Simulation summary

We ran r2SCAN+rVV10 on a short-circuited TiN(111)/Al0.67Sc0.33N(0001)/TiN(111) capacitor with a wurtzite film and Ti-terminated electrodes (8 cation planes thick, ordered alloy with zigzag chains of the rarer cation, rock-salt TiN strained to fit the film, abrupt single-domain model, polarized from bottom to top, with one N vacancy in the layer of cation plane 6 from the bottom, one per 55 Å², neutral cell, planes counted from the interface that the polarization points away from) (remark: not checked against measurements; the electrode is strained by up to 5.6%) and found that its average Bader charge of the cations in cation plane 1 is 2.14 e, its average Bader charge of the cations in cation plane 2 is 2.23 e, its average Bader charge of the cations in cation plane 3 is 2.23 e, its average Bader charge of the cations in cation plane 4 is 2.23 e, its average Bader charge of the cations in cation plane 5 is 2.10 e and its average Bader charge of the cations in cation plane 6 is 2.08 e.
When a shorted capacitor of polar (Pca21) Hf0.5Zr0.5O2 (111) between Pt(111) electrodes (6 cation planes thick, ordered alloy, fcc Pt strained to fit the film, abrupt single-domain model, polarization counted from cubic fluorite, with 1 O added for each outermost cation at its top interface, polarized away from the top interface, planes counted from the interface that the polarization points away from) is calculated with r2SCAN+rVV10 (remark: not checked against measurements; an electrode reconstructed), the average Bader charge of the cations in cation plane 1 is 2.66 e, the average Bader charge of the cations in cation plane 2 is 2.67 e, the average Bader charge of the cations in cation plane 3 is 2.68 e, the average Bader charge of the cations in cation plane 4 is 2.67 e, the average Bader charge of the cations in cation plane 5 is 2.67 e and the average Bader charge of the cations in cation plane 6 is 2.58 e.